Computed values

1. fluorinated (110) face of rutile-phase GeO2 carrying 5.6 terminal and 5.6 bridging fluorine atoms per square nanometer, after exchange of 1.9 oxygen atoms per square nanometer for 2 F apiece, A = 1.07 nm² per surface cell: r2SCAN+rVV10 (remark: a rebuilt layer, which a real surface needn't reach; from a provisional projection; sensitive to the slab's thickness) ICOHP before modification, averaged over the intact back bonds to the F and O neighbors of surface Ge that goes on to bind 1 added F -5.63 eV, ICOHP averaged over the intact back bonds from surface Ge carrying 1 added F to its F and O neighbors, after modification -5.87 eV
2. bare (010) surface of NiSi (space group Pnma, b < a and b < c), C atom (bonded to 3 H and N; C-N 1.48 Å; one of 2 alike) of intact adsorbed Ta(NMe2)5, 0.44 nm⁻² coverage: r2SCAN ΔSCF on r2SCAN+rVV10 geometries (remark: its lab check passed, but had no case like this; the thin slab distorts; the surface is metastable, as it has a lower form; at best metastable, as a reacted form is lower) C 1s BE (vs. E_F, one-point calibration to experiment) 285.60 eV